First-principles data

compound; space group; functional; remark; enthalpy of formation [eV per atom]
trigonal HfZrPtSe6; P3m1; r²SCAN; doubtful: it includes the strain energy of another functional's geometry; -1.19
cubic VCu3; Pm-3m; r²SCAN; -; 0.17